* amorphous indium gallium zinc oxide with an atomic ratio of In:Ga:Zn = 3:1:2, O atom (bonded to 3 In and 1 Ga; 3.18 Å from the defect) at interstitial H (charge -1; as H on metal; nearest metals In at 1.7 Å, Ga at 2.9 Å, In at 3.0 Å, In at 3.4 Å and In at 3.4 Å): LAK on r²SCAN geometries (remark: such values missed their lab check; a learned potential made the glass; usually not the lowest form at this charge) oxygen-17 quadrupolar coupling C_Q -2.80 MHz
* the reaction MoO(NH)(OH)Cl2* → MoO(NH)Cl2* + OH* on Mo/N-terminated β-Mo2N(001): r²SCAN+rVV10//rev-vdW-DF2 (remark: this method puts whole depositions too far uphill) reaction energy for separately adsorbed reactants and products -0.28 eV